crystal  symmetry  system  functional  remark  computed electronic band gap of the surface [eV]
barium bismuth tantalum oxide Ba₂BiTaO₆  C2/m  (001) slab, terminated by half a plane of Bi, with O beneath  r²SCAN  -  2.29
C₁₂H₁₀N₂O₄SZn  C2/c  (010) slab, terminated by 2 O, with S, 2 O, half a plane of H, Zn, C₂H₂, C₂N₂ and C₄H₂ beneath  r2SCAN+rVV10  -  0.59
6H-A phase of Ba₃NiSb₂O₉  -  (0001) slab, terminated by half a plane of Ni, with BaO₃ beneath  r2SCAN+U  -  2.80
MnPtS4  C2/m  (100) surface, ending in 2 S over MnPt  r2SCAN+rVV10  -  0.67
TeO₂  Pmc2₁  (110) slab, O-terminated, with TeO beneath  r2SCAN+rVV10  -  3.50
Nd₃Si₂S₈Br  C2/c  (201̄) slab, S-terminated, with S, S and S beneath  r²SCAN  4f levels left out  2.98
praseodymium titanium oxide Pr₂TiO₅  Pnma  (001) slab, O-terminated, with Pr beneath  r²SCAN  4f levels left out  3.03
magnesium indium bromide MgInBr₃  Pnma  (101) slab, Br-terminated, with In beneath  r2SCAN+rVV10  -  1.93
nickel manganese selenide NiMnSe₂  P3̄m1  (101̄2) slab, Se-terminated, with NiMn beneath  r²SCAN  -  0.00
alpha-As₂Te₃  C2/m  (001) slab, As-terminated, with Te beneath  r2SCAN+rVV10  -  0.39
barium tungsten oxide Ba₂WO₅  Pnma  (001) slab, Ba-terminated, with O beneath  r²SCAN  -  3.25
Ge₂O₃F₂  P1̄  (110) slab, O-terminated, with F (out of GeF), half a plane of F, Ge (out of GeF), Ge, O and O beneath  r²SCAN  -  2.26